Relaxed structures from a DFT study of Co on Mo's site beside a vacancy of Se in free-standing monolayer 2H-MoSe2

They can include metastable forms and reference structures, such as a clean host or a free molecule. Learned potentials proposed many of the starting structures, and made any amorphous part.

A slab (CoMo35Se71, charge +1), relaxed in r2SCAN+rVV10:
107
Lattice="19.822 0 0 -9.911 17.1663 0 0 0 19" pbc="T T F"
Se 3.305 1.921 7.812
Se 16.516 1.921 7.811
Se -1.663 4.777 7.812
Se 1.661 4.776 7.813
Se -6.598 13.332 7.842
Se 6.596 13.332 7.842
Se 9.91 13.322 7.83
Se -8.264 16.187 7.795
Se -4.943 16.206 7.83
Se 4.942 16.205 7.83
Se 8.262 16.187 7.795
Se 6.609 1.92 7.858
Se 9.91 1.917 7.874
Se 13.211 1.92 7.858
Se 4.957 4.774 7.875
Se 8.259 4.775 7.885
Se 11.562 4.775 7.885
Se 14.863 4.774 7.874
Se -3.31 7.625 7.878
Se -0.001 7.628 7.872
Se 3.308 7.625 7.878
Se 6.609 7.628 7.884
Se 9.91 7.626 7.889
Se 13.212 7.628 7.884
Se -4.958 10.482 7.879
Se -1.654 10.487 7.873
Se 1.652 10.487 7.873
Se 4.956 10.482 7.879
Se 8.257 10.478 7.875
Se 11.563 10.478 7.875
Se -3.3 13.345 7.863
Se -0.001 13.35 7.869
Se 3.299 13.345 7.863
Se -1.65 16.217 7.863
Se 1.648 16.217 7.863
Se -0.001 1.739 8.01
Co 9.911 16.882 9.293
Mo -1.633 2.912 9.437
Mo 1.631 2.911 9.437
Mo 3.297 0.014 9.454
Mo 6.595 0.009 9.508
Mo 9.91 0.005 9.525
Mo 13.226 0.009 9.508
Mo 16.523 0.013 9.454
Mo 4.943 2.858 9.513
Mo 8.252 2.861 9.533
Mo 11.568 2.861 9.533
Mo 14.877 2.858 9.512
Mo -3.285 5.705 9.529
Mo -0.001 5.682 9.504
Mo 3.283 5.705 9.529
Mo 6.602 5.723 9.542
Mo 9.91 5.721 9.546
Mo 13.218 5.723 9.542
Mo -1.656 8.577 9.53
Mo 1.654 8.577 9.53
Mo 4.956 8.576 9.541
Mo 8.257 8.582 9.545
Mo 11.563 8.582 9.544
Mo 14.864 8.576 9.541
Mo -3.306 11.444 9.53
Mo -0.001 11.442 9.529
Mo 3.305 11.444 9.53
Mo 6.613 11.449 9.528
Mo 9.91 11.446 9.522
Mo 13.207 11.449 9.528
Mo -8.261 14.312 9.472
Mo -4.966 14.309 9.505
Mo -1.656 14.31 9.522
Mo 1.655 14.31 9.522
Mo 4.964 14.309 9.505
Mo 8.26 14.312 9.472
Se -8.371 16.333 11.009
Se 8.37 16.333 11.009
Se 3.212 1.918 11.129
Se 16.609 1.918 11.128
Se -4.989 16.227 11.146
Se 4.988 16.227 11.145
Se 6.586 1.903 11.179
Se 9.91 1.906 11.189
Se 13.234 1.903 11.179
Se -1.608 4.719 11.18
Se 1.606 4.719 11.18
Se 4.939 4.754 11.184
Se 8.253 4.763 11.2
Se 11.567 4.763 11.2
Se 14.881 4.754 11.184
Se -3.296 7.613 11.19
Se -0.001 7.602 11.17
Se 3.295 7.613 11.191
Se 6.604 7.628 11.204
Se 9.91 7.629 11.205
Se 13.217 7.628 11.204
Se -4.96 10.497 11.19
Se -1.653 10.488 11.187
Se 1.652 10.488 11.188
Se 4.958 10.497 11.19
Se 8.262 10.501 11.192
Se 11.559 10.501 11.192
Se -6.629 13.382 11.165
Se -3.315 13.362 11.176
Se -0.001 13.358 11.18
Se 3.314 13.362 11.176
Se 6.627 13.382 11.165
Se 9.91 13.385 11.151
Se -1.665 16.22 11.174
Se 1.663 16.22 11.174

A slab (CoMo35Se71, charge +1), relaxed in r2SCAN+rVV10:
107
Lattice="19.822 0 0 -9.911 17.1663 0 0 0 19" pbc="T T F"
Se 6.559 1.92 7.849
Se 9.911 1.913 7.843
Se 13.263 1.92 7.849
Se 4.935 4.776 7.841
Se 8.25 4.755 7.845
Se 11.572 4.755 7.845
Se 14.887 4.776 7.842
Se -1.636 4.853 7.77
Se 1.636 4.854 7.77
Se 6.602 7.613 7.839
Se 9.911 7.6 7.841
Se 13.22 7.613 7.839
Se -3.306 7.658 7.839
Se 0 7.68 7.843
Se 3.306 7.658 7.839
Se 8.251 10.446 7.842
Se 11.571 10.446 7.842
Se -4.944 10.477 7.836
Se -1.651 10.517 7.839
Se 1.65 10.517 7.839
Se 4.944 10.477 7.836
Se -6.583 13.291 7.823
Se 6.582 13.29 7.823
Se 9.911 13.268 7.843
Se -3.306 13.359 7.845
Se 0 13.375 7.841
Se 3.305 13.359 7.846
Se -4.972 16.203 7.827
Se -1.666 16.232 7.848
Se 1.665 16.232 7.849
Se 4.971 16.202 7.828
Se 3.169 1.926 7.89
Se 16.654 1.925 7.891
Se -8.26 16.118 7.872
Se 8.258 16.117 7.873
Mo 6.568 0.006 9.5
Mo 9.911 0.014 9.501
Mo 13.253 0.005 9.501
Se 0 1.362 9.501
Mo 4.902 2.89 9.5
Mo 8.242 2.852 9.5
Mo 11.58 2.852 9.501
Mo 14.92 2.889 9.501
Mo -1.537 3.142 9.5
Mo 1.537 3.141 9.5
Mo 6.592 5.714 9.5
Mo 9.911 5.701 9.501
Mo 13.23 5.714 9.501
Mo -3.285 5.754 9.5
Mo 0 5.758 9.5
Mo 3.285 5.754 9.5
Mo 8.255 8.548 9.5
Mo 11.567 8.548 9.5
Mo -4.956 8.581 9.5
Mo -1.656 8.615 9.5
Mo 1.656 8.615 9.5
Mo 4.956 8.581 9.5
Mo -3.305 11.448 9.5
Mo 3.304 11.448 9.5
Mo 6.592 11.404 9.5
Mo 9.911 11.379 9.5
Mo 13.23 11.405 9.5
Mo 0 11.468 9.5
Mo 8.213 14.19 9.5
Mo 11.608 14.191 9.5
Mo -4.973 14.295 9.5
Mo -1.656 14.32 9.5
Mo 1.655 14.32 9.5
Mo 4.972 14.294 9.5
Co 9.91 16.354 9.5
Mo -6.595 17.129 9.5
Mo 6.594 17.127 9.5
Se 3.169 1.926 11.11
Se 16.654 1.925 11.11
Se -8.26 16.118 11.128
Se 8.258 16.117 11.128
Se 6.558 1.92 11.152
Se 9.911 1.913 11.159
Se 13.263 1.92 11.152
Se 4.935 4.776 11.159
Se 8.25 4.755 11.156
Se 11.572 4.755 11.157
Se 14.887 4.776 11.159
Se -1.636 4.853 11.23
Se 1.636 4.853 11.229
Se 6.601 7.613 11.162
Se 9.911 7.6 11.16
Se 13.22 7.613 11.162
Se -3.306 7.658 11.162
Se 0 7.68 11.158
Se 3.305 7.658 11.161
Se 8.251 10.446 11.159
Se 11.571 10.447 11.158
Se -4.945 10.478 11.164
Se -1.651 10.517 11.161
Se 1.65 10.517 11.161
Se 4.944 10.477 11.164
Se -6.583 13.291 11.177
Se 6.582 13.29 11.177
Se 9.911 13.268 11.157
Se -3.306 13.359 11.155
Se 0 13.375 11.16
Se 3.305 13.359 11.155
Se -4.972 16.203 11.173
Se -1.666 16.232 11.152
Se 1.665 16.232 11.153
Se 4.971 16.202 11.173

A slab (CoMo35Se71, charge +1, net moment 2 μB), relaxed in r2SCAN+rVV10:
107
Lattice="19.822 0 0 -9.911 17.1663 0 0 0 19" pbc="T T F"
Se 3.315 1.912 7.813
Se 16.505 1.912 7.813
Se -1.666 4.768 7.829
Se 1.664 4.768 7.829
Se -6.591 13.321 7.84
Se 6.59 13.321 7.84
Se 9.91 13.32 7.835
Se -8.246 16.169 7.797
Se -4.939 16.196 7.831
Se 4.938 16.197 7.83
Se 8.245 16.169 7.797
Se 6.61 1.915 7.86
Se 9.91 1.909 7.87
Se 13.21 1.915 7.859
Se 4.958 4.771 7.877
Se 8.259 4.769 7.882
Se 11.561 4.769 7.882
Se 14.863 4.771 7.876
Se -3.309 7.619 7.881
Se -0.001 7.614 7.881
Se 3.308 7.619 7.881
Se 6.609 7.623 7.884
Se 9.91 7.622 7.886
Se 13.212 7.623 7.884
Se -4.956 10.474 7.879
Se -1.652 10.475 7.876
Se 1.651 10.475 7.876
Se 4.954 10.474 7.879
Se 8.257 10.473 7.874
Se 11.563 10.473 7.874
Se -3.297 13.335 7.863
Se -0.001 13.339 7.869
Se 3.296 13.335 7.863
Se -1.648 16.208 7.861
Se 1.647 16.209 7.861
Se -0.001 1.717 8.085
Co 9.911 16.816 9.303
Mo 3.316 0.01 9.462
Mo 6.599 0 9.508
Mo 9.91 -0.001 9.523
Mo 13.221 0 9.508
Mo 16.504 0.011 9.462
Mo -1.671 2.901 9.458
Mo 1.669 2.901 9.458
Mo 4.948 2.855 9.518
Mo 8.256 2.856 9.531
Mo 11.564 2.856 9.531
Mo 14.872 2.855 9.517
Mo -3.292 5.704 9.537
Mo -0.001 5.677 9.52
Mo 3.291 5.704 9.537
Mo 6.605 5.717 9.542
Mo 9.91 5.716 9.543
Mo 13.215 5.718 9.541
Mo -1.655 8.568 9.536
Mo 1.654 8.568 9.536
Mo 4.957 8.571 9.542
Mo 8.258 8.577 9.543
Mo 11.563 8.577 9.543
Mo 14.864 8.571 9.542
Mo -3.305 11.435 9.531
Mo -0.001 11.433 9.532
Mo 3.303 11.435 9.531
Mo 6.611 11.44 9.528
Mo 9.91 11.439 9.522
Mo 13.21 11.44 9.528
Mo -8.246 14.3 9.474
Mo -4.961 14.299 9.506
Mo -1.654 14.301 9.522
Mo 1.653 14.301 9.521
Mo 4.96 14.299 9.505
Mo 8.245 14.3 9.474
Se -8.353 16.309 11.016
Se 8.352 16.31 11.016
Se 3.242 1.902 11.143
Se 16.579 1.902 11.143
Se 9.91 13.38 11.148
Se 4.977 16.215 11.15
Se 6.595 1.897 11.178
Se 9.91 1.899 11.187
Se 13.226 1.897 11.178
Se -1.627 4.718 11.19
Se 1.625 4.718 11.19
Se 4.948 4.752 11.188
Se 8.257 4.757 11.198
Se 11.564 4.757 11.198
Se 14.872 4.752 11.187
Se -3.301 7.612 11.196
Se -0.001 7.597 11.181
Se 3.3 7.612 11.196
Se 6.607 7.623 11.203
Se 9.91 7.624 11.202
Se 13.214 7.623 11.203
Se -4.96 10.49 11.191
Se -1.653 10.481 11.191
Se 1.651 10.481 11.191
Se 4.958 10.49 11.191
Se 8.262 10.495 11.191
Se 11.558 10.495 11.191
Se -0.001 13.35 11.181
Se -6.621 13.369 11.168
Se -3.312 13.353 11.177
Se 3.31 13.353 11.176
Se 6.62 13.369 11.168
Se -4.978 16.215 11.15
Se -1.661 16.212 11.174
Se 1.66 16.212 11.174

A slab (CoMo35Se71, charge +1, net moment 4 μB), relaxed in r2SCAN+rVV10:
107
Lattice="19.822 0 0 -9.911 17.1663 0 0 0 19" pbc="T T F"
Se 3.338 1.885 7.8
Se 6.623 1.91 7.839
Se 9.91 1.906 7.835
Se 13.197 1.91 7.838
Se 16.483 1.884 7.8
Se -1.673 4.803 7.79
Se 1.672 4.802 7.791
Se 8.263 4.768 7.838
Se 11.558 4.768 7.838
Se 6.612 7.63 7.838
Se 9.91 7.624 7.838
Se 13.209 7.631 7.838
Se -3.315 7.655 7.832
Se 3.314 7.655 7.832
Se -4.954 10.49 7.837
Se -1.65 10.493 7.838
Se 1.649 10.493 7.838
Se 4.952 10.49 7.836
Se 8.256 10.478 7.839
Se 11.565 10.478 7.839
Se -6.594 13.329 7.829
Se -3.301 13.349 7.842
Se 3.299 13.348 7.842
Se 6.593 13.329 7.829
Se 9.91 13.325 7.844
Se -0.001 13.353 7.839
Se -4.941 16.198 7.831
Se -1.65 16.213 7.84
Se 1.648 16.213 7.84
Se 4.939 16.197 7.831
Se 4.962 4.781 7.851
Se 14.859 4.781 7.851
Se 0 7.616 7.863
Se -8.27 16.201 7.878
Se 8.268 16.201 7.878
Mo 3.364 0.009 9.501
Mo 6.609 -0.001 9.499
Mo 9.91 0.003 9.498
Mo 13.212 -0.001 9.499
Mo 16.456 0.008 9.5
Se -0.001 1.625 9.504
Mo 4.978 2.856 9.5
Mo 8.269 2.86 9.498
Mo 11.552 2.86 9.498
Mo 14.843 2.856 9.499
Mo 1.899 3.023 9.501
Mo 17.921 3.025 9.501
Mo -0.001 5.672 9.5
Mo 6.617 5.727 9.499
Mo 9.91 5.721 9.498
Mo 13.204 5.727 9.498
Mo -3.306 5.766 9.499
Mo 3.305 5.765 9.499
Mo -1.665 8.59 9.499
Mo 1.664 8.59 9.499
Mo 4.962 8.591 9.499
Mo 8.262 8.577 9.498
Mo 11.559 8.577 9.498
Mo 14.859 8.591 9.498
Mo -6.602 11.434 9.499
Mo -3.303 11.442 9.499
Mo -0.001 11.447 9.498
Mo 3.302 11.441 9.498
Mo 6.601 11.434 9.499
Mo 9.911 11.425 9.499
Mo -8.226 14.263 9.5
Mo -4.96 14.298 9.499
Mo -1.65 14.306 9.498
Mo 1.648 14.306 9.498
Mo 4.959 14.298 9.499
Mo 8.225 14.263 9.5
Co 9.91 16.504 9.501
Se 4.963 4.782 11.148
Se 14.858 4.782 11.147
Se -0.001 7.617 11.135
Se -8.269 16.2 11.124
Se 8.267 16.2 11.124
Se 3.339 1.885 11.201
Se 6.625 1.91 11.159
Se 9.911 1.906 11.162
Se 13.196 1.91 11.159
Se 16.481 1.885 11.2
Se -1.673 4.804 11.21
Se 1.673 4.804 11.209
Se 8.263 4.768 11.158
Se 11.558 4.768 11.158
Se 6.612 7.631 11.159
Se 9.91 7.623 11.159
Se 13.209 7.631 11.159
Se -3.316 7.656 11.166
Se 3.314 7.656 11.166
Se -4.954 10.49 11.161
Se -1.65 10.493 11.159
Se 1.649 10.493 11.159
Se 4.952 10.49 11.16
Se 8.256 10.477 11.158
Se 11.565 10.477 11.158
Se -6.594 13.329 11.17
Se -3.3 13.348 11.155
Se 3.299 13.348 11.155
Se 6.592 13.328 11.17
Se 9.91 13.323 11.155
Se -0.001 13.353 11.158
Se -4.939 16.197 11.168
Se -1.649 16.213 11.157
Se 1.648 16.213 11.157
Se 4.938 16.197 11.168

A slab (CoMo35Se71, charge +1), relaxed in HSE06:
107
Lattice="19.6876 0 0 -9.8438 17.05 0 0 0 19" pbc="T T F"
Se 3.285 1.898 7.818
Se 16.4 1.895 7.82
Se -1.659 4.782 7.805
Se 1.658 4.778 7.809
Se 9.844 13.224 7.849
Se -8.191 16.057 7.801
Se -4.906 16.089 7.842
Se 4.9 16.087 7.837
Se 8.191 16.064 7.807
Se 6.564 1.905 7.863
Se 9.842 1.902 7.879
Se 13.121 1.906 7.863
Se 4.924 4.744 7.879
Se 8.203 4.742 7.89
Se 11.483 4.742 7.89
Se 14.763 4.746 7.878
Se -3.288 7.586 7.886
Se 0.001 7.593 7.88
Se 3.289 7.586 7.885
Se 6.564 7.578 7.892
Se 9.843 7.574 7.897
Se 13.123 7.578 7.892
Se -4.921 10.411 7.89
Se -1.641 10.423 7.884
Se 1.642 10.423 7.884
Se 4.923 10.413 7.89
Se 8.201 10.404 7.888
Se 11.488 10.403 7.887
Se -6.544 13.23 7.853
Se 6.548 13.235 7.856
Se -3.275 13.254 7.875
Se 0 13.261 7.879
Se 3.276 13.254 7.876
Se -1.638 16.105 7.871
Se 1.636 16.106 7.871
Se -0.004 1.78 8.018
Co 9.862 16.741 9.323
Mo -1.63 2.94 9.42
Mo 1.631 2.929 9.422
Mo 6.552 0.007 9.509
Mo 9.843 0.006 9.525
Mo 13.135 0.007 9.509
Mo 4.91 2.839 9.508
Mo 8.196 2.841 9.531
Mo 11.489 2.841 9.531
Mo 14.775 2.844 9.507
Mo -3.265 5.678 9.528
Mo -0.001 5.662 9.504
Mo 3.264 5.679 9.528
Mo 6.557 5.684 9.54
Mo 9.843 5.68 9.545
Mo 13.13 5.684 9.54
Mo -1.644 8.528 9.533
Mo 1.645 8.528 9.533
Mo 4.924 8.522 9.544
Mo 8.202 8.52 9.547
Mo 11.485 8.52 9.547
Mo 14.764 8.521 9.544
Mo -3.281 11.368 9.535
Mo 0 11.369 9.534
Mo 3.283 11.368 9.536
Mo 6.565 11.367 9.535
Mo 9.846 11.359 9.53
Mo 13.124 11.364 9.534
Mo -8.191 14.191 9.482
Mo -4.927 14.207 9.511
Mo -1.643 14.213 9.526
Mo 1.643 14.213 9.526
Mo 4.928 14.211 9.512
Mo 8.199 14.193 9.483
Mo -6.568 17.047 9.46
Mo 6.552 17.044 9.46
Se -8.289 16.194 11.03
Se 8.288 16.206 11.026
Se 3.19 1.907 11.115
Se 16.496 1.907 11.109
Se -4.948 16.115 11.143
Se 4.942 16.114 11.148
Se 6.54 1.892 11.17
Se 9.843 1.894 11.181
Se 13.146 1.893 11.169
Se -1.602 4.711 11.176
Se 1.602 4.708 11.173
Se 4.906 4.721 11.173
Se 8.197 4.729 11.19
Se 11.489 4.729 11.19
Se 14.781 4.723 11.174
Se -3.275 7.568 11.186
Se 0.001 7.562 11.166
Se 3.275 7.569 11.187
Se 6.56 7.573 11.199
Se 9.843 7.573 11.199
Se 13.128 7.573 11.199
Se -4.922 10.423 11.189
Se -1.64 10.421 11.187
Se 1.641 10.421 11.187
Se 4.924 10.424 11.19
Se 8.205 10.423 11.19
Se 11.484 10.422 11.191
Se -6.571 13.278 11.17
Se -3.288 13.272 11.175
Se 0 13.27 11.179
Se 3.289 13.272 11.175
Se 6.575 13.283 11.169
Se 9.845 13.28 11.151
Se -1.652 16.112 11.17
Se 1.65 16.113 11.169

A slab (CoMo35Se71, charge +1, net moment 2 μB), relaxed in HSE06:
107
Lattice="19.6876 0 0 -9.8438 17.05 0 0 0 19" pbc="T T F"
Se 3.293 1.895 7.819
Se 16.393 1.895 7.82
Se -1.66 4.774 7.822
Se 1.661 4.777 7.82
Se -8.177 16.055 7.804
Se -4.897 16.086 7.838
Se 4.896 16.086 7.839
Se 8.177 16.056 7.806
Se 6.566 1.906 7.862
Se 9.844 1.902 7.875
Se 13.121 1.907 7.864
Se 4.924 4.747 7.878
Se 8.204 4.743 7.886
Se 11.483 4.743 7.886
Se 14.762 4.747 7.879
Se -3.287 7.585 7.887
Se 0 7.587 7.886
Se 3.288 7.586 7.886
Se 6.564 7.579 7.89
Se 9.843 7.576 7.893
Se 13.123 7.578 7.89
Se -4.92 10.41 7.887
Se -1.64 10.418 7.884
Se 1.64 10.418 7.884
Se 4.92 10.411 7.887
Se 8.2 10.405 7.884
Se 11.487 10.405 7.884
Se -6.54 13.229 7.85
Se -3.272 13.25 7.873
Se 6.541 13.229 7.852
Se 9.844 13.229 7.85
Se 0 13.258 7.878
Se 3.273 13.25 7.874
Se -1.635 16.103 7.869
Se 1.635 16.104 7.869
Se -0.002 1.769 8.071
Co 9.845 16.698 9.326
Mo -1.659 2.927 9.44
Mo 1.657 2.929 9.437
Mo 6.556 0.005 9.507
Mo 9.843 0.006 9.522
Mo 13.131 0.005 9.509
Mo 4.915 2.843 9.509
Mo 8.2 2.842 9.527
Mo 11.487 2.842 9.528
Mo 14.772 2.844 9.511
Mo -3.271 5.682 9.532
Mo 0 5.663 9.515
Mo 3.271 5.683 9.531
Mo 6.559 5.685 9.538
Mo 9.843 5.682 9.541
Mo 13.127 5.685 9.538
Mo -1.644 8.525 9.536
Mo 1.644 8.525 9.536
Mo 4.924 8.522 9.543
Mo 8.202 8.522 9.544
Mo 11.485 8.521 9.543
Mo 14.763 8.521 9.543
Mo -6.562 11.363 9.532
Mo -3.281 11.365 9.534
Mo 0 11.367 9.535
Mo 3.281 11.365 9.535
Mo 6.563 11.364 9.533
Mo 9.844 11.36 9.527
Mo -8.183 14.189 9.481
Mo -4.923 14.205 9.509
Mo -1.641 14.211 9.524
Mo 1.641 14.211 9.524
Mo 4.923 14.205 9.511
Mo 8.185 14.19 9.482
Mo -6.544 17.047 9.463
Mo 6.541 17.047 9.464
Se -8.273 16.188 11.028
Se 8.274 16.191 11.028
Se 3.215 1.898 11.122
Se 16.47 1.899 11.124
Se 9.844 13.283 11.146
Se -4.935 16.109 11.147
Se 4.934 16.108 11.148
Se 6.547 1.893 11.167
Se 9.843 1.894 11.178
Se 13.139 1.893 11.168
Se -1.618 4.713 11.181
Se 1.618 4.713 11.18
Se 4.913 4.725 11.174
Se 8.2 4.73 11.187
Se 11.487 4.73 11.188
Se 14.774 4.726 11.176
Se -3.279 7.572 11.189
Se 0 7.563 11.174
Se 3.279 7.572 11.189
Se 6.562 7.574 11.196
Se 9.844 7.574 11.195
Se 13.125 7.574 11.196
Se -4.923 10.422 11.188
Se -1.64 10.42 11.188
Se 1.64 10.42 11.188
Se 4.923 10.423 11.189
Se 8.205 10.423 11.187
Se 11.483 10.423 11.187
Se -6.567 13.275 11.168
Se -3.285 13.269 11.174
Se 0 13.269 11.179
Se 3.285 13.269 11.174
Se 6.568 13.275 11.169
Se -1.648 16.111 11.168
Se 1.647 16.111 11.168

A slab (CoMo35Se71, charge +1, net moment 4 μB), relaxed in HSE06:
107
Lattice="19.6876 0 0 -9.8438 17.05 0 0 0 19" pbc="T T F"
Se 3.33 1.874 7.811
Se 6.585 1.897 7.848
Se 9.844 1.893 7.847
Se 13.103 1.897 7.849
Se 16.357 1.872 7.811
Se -1.667 4.785 7.79
Se 1.668 4.784 7.791
Se -3.293 7.609 7.84
Se 3.293 7.609 7.84
Se 6.568 7.579 7.849
Se 13.12 7.579 7.849
Se -4.916 10.415 7.847
Se -1.636 10.421 7.848
Se 1.636 10.421 7.848
Se 4.916 10.415 7.847
Se 8.199 10.404 7.849
Se 11.488 10.404 7.849
Se -6.534 13.226 7.829
Se 6.533 13.226 7.83
Se 0 13.26 7.849
Se -4.892 16.083 7.834
Se -1.633 16.101 7.849
Se 1.633 16.101 7.849
Se 4.891 16.082 7.834
Se 8.209 4.736 7.851
Se 11.479 4.736 7.851
Se 4.932 4.754 7.862
Se 14.756 4.754 7.862
Se 0 7.566 7.874
Se 9.844 7.572 7.851
Se 9.844 13.23 7.852
Se -3.272 13.255 7.851
Se 3.272 13.255 7.852
Se -8.184 16.072 7.878
Se 8.184 16.072 7.879
Mo 3.365 0.004 9.497
Mo 9.844 0.002 9.503
Mo 16.321 0.003 9.497
Se -0.001 1.638 9.494
Mo 4.951 2.84 9.501
Mo 8.215 2.84 9.503
Mo 11.473 2.84 9.504
Mo 14.736 2.84 9.501
Mo 1.891 3.027 9.498
Mo 17.794 3.029 9.498
Mo 0 5.633 9.5
Mo -3.284 5.736 9.501
Mo 3.285 5.736 9.501
Mo 6.574 5.691 9.503
Mo 9.844 5.681 9.504
Mo 13.114 5.69 9.503
Mo -4.928 8.532 9.502
Mo -1.654 8.534 9.502
Mo 1.654 8.534 9.502
Mo 4.928 8.532 9.502
Mo 8.204 8.519 9.503
Mo 11.484 8.519 9.503
Mo 9.844 11.344 9.5
Mo -6.553 11.353 9.501
Mo -3.277 11.362 9.502
Mo 0 11.368 9.502
Mo 3.277 11.362 9.502
Mo 6.553 11.353 9.501
Mo -8.149 14.141 9.496
Mo 8.149 14.141 9.496
Mo -4.921 14.198 9.499
Mo -1.636 14.209 9.502
Mo 1.636 14.209 9.502
Mo 4.921 14.198 9.5
Co 9.844 16.377 9.491
Mo -3.273 17.045 9.501
Mo 3.273 17.045 9.502
Se 4.93 4.753 11.141
Se 14.758 4.753 11.142
Se 0 7.564 11.129
Se 9.844 13.234 11.143
Se -8.188 16.074 11.11
Se 8.188 16.074 11.11
Se 3.327 1.871 11.186
Se 6.583 1.896 11.155
Se 9.844 1.893 11.16
Se 13.105 1.896 11.156
Se 16.36 1.87 11.186
Se 8.208 4.736 11.156
Se 11.479 4.736 11.156
Se -1.666 4.782 11.21
Se 1.667 4.781 11.209
Se -3.292 7.608 11.164
Se 3.292 7.608 11.164
Se 6.567 7.579 11.157
Se 9.844 7.573 11.155
Se 13.12 7.58 11.157
Se -4.917 10.417 11.157
Se -1.637 10.421 11.157
Se 1.637 10.421 11.157
Se 4.917 10.416 11.157
Se 8.2 10.406 11.153
Se 11.488 10.406 11.153
Se -6.537 13.229 11.168
Se 6.537 13.229 11.168
Se -3.274 13.256 11.151
Se 0 13.261 11.155
Se 3.274 13.256 11.151
Se -4.896 16.083 11.164
Se -1.635 16.101 11.155
Se 1.634 16.101 11.155
Se 4.895 16.083 11.165

A slab (CoMo35Se71, charge +1), relaxed in HSE06:
107
Lattice="19.6876 0 0 -9.8438 17.05 0 0 0 19" pbc="T T F"
Se 3.3 1.913 7.819
Se 16.385 1.902 7.824
Se -1.664 4.776 7.815
Se 1.66 4.763 7.824
Se -8.172 16.038 7.794
Se -4.904 16.093 7.848
Se 4.886 16.084 7.836
Se 8.172 16.053 7.817
Se 6.57 1.906 7.871
Se 9.841 1.904 7.886
Se 13.115 1.91 7.872
Se 4.928 4.749 7.888
Se 8.203 4.744 7.897
Se 11.481 4.745 7.898
Se 14.758 4.751 7.885
Se -3.287 7.583 7.894
Se 0.002 7.584 7.889
Se 3.288 7.585 7.89
Se 6.565 7.58 7.899
Se 9.842 7.576 7.904
Se 13.122 7.579 7.899
Se -4.917 10.408 7.896
Se -1.639 10.418 7.89
Se 1.641 10.419 7.889
Se 4.921 10.41 7.896
Se 8.201 10.407 7.893
Se 11.488 10.404 7.892
Se -6.528 13.221 7.85
Se 6.538 13.229 7.855
Se 9.846 13.232 7.861
Se -3.27 13.253 7.881
Se 0 13.259 7.885
Se 3.272 13.252 7.881
Se -1.637 16.105 7.877
Se 1.631 16.106 7.877
Se -0.009 1.76 8.071
Co 9.898 16.663 9.344
Mo -1.646 2.937 9.432
Mo 1.655 2.907 9.438
Mo 3.285 0.024 9.461
Mo 6.557 0.006 9.516
Mo 9.841 0.006 9.532
Mo 13.13 0.005 9.515
Mo 16.365 0.007 9.46
Mo 4.917 2.842 9.515
Mo 8.198 2.844 9.539
Mo 11.485 2.843 9.539
Mo 14.768 2.85 9.516
Mo -3.269 5.678 9.538
Mo 0 5.653 9.512
Mo 3.265 5.683 9.535
Mo 6.561 5.688 9.548
Mo 13.127 5.687 9.548
Mo -1.643 8.523 9.54
Mo 1.646 8.524 9.539
Mo -6.561 11.363 9.539
Mo -3.278 11.365 9.541
Mo 0.001 11.366 9.54
Mo 3.281 11.366 9.541
Mo 6.563 11.368 9.54
Mo 9.846 11.36 9.534
Mo -8.157 14.186 9.486
Mo -4.925 14.204 9.516
Mo -1.64 14.213 9.532
Mo 1.641 14.213 9.532
Mo 4.925 14.21 9.516
Mo 8.173 14.192 9.487
Mo 9.842 5.683 9.553
Mo 4.923 8.521 9.55
Mo 8.201 8.525 9.553
Mo 11.485 8.523 9.553
Mo 14.764 8.519 9.551
Se -8.277 16.168 11.045
Se 8.266 16.2 11.029
Se 3.208 1.912 11.134
Se 16.481 1.904 11.119
Se 9.847 13.288 11.145
Se -4.952 16.119 11.147
Se 6.545 1.892 11.177
Se 9.841 1.895 11.189
Se 13.14 1.894 11.175
Se -1.606 4.709 11.184
Se 1.61 4.701 11.176
Se 4.909 4.726 11.179
Se 8.197 4.732 11.199
Se 11.486 4.732 11.198
Se 14.775 4.727 11.184
Se -3.275 7.568 11.195
Se 0.003 7.555 11.172
Se 3.275 7.568 11.195
Se 6.56 7.576 11.206
Se 9.842 7.577 11.205
Se 13.126 7.576 11.206
Se -4.919 10.421 11.195
Se -1.638 10.418 11.193
Se 1.64 10.418 11.193
Se 4.922 10.423 11.195
Se 8.206 10.427 11.196
Se 11.483 10.425 11.196
Se -6.557 13.27 11.181
Se -3.285 13.271 11.181
Se 0 13.268 11.185
Se 3.286 13.27 11.18
Se 6.566 13.279 11.179
Se -1.651 16.111 11.178
Se 1.647 16.112 11.176
Se 4.933 16.112 11.156
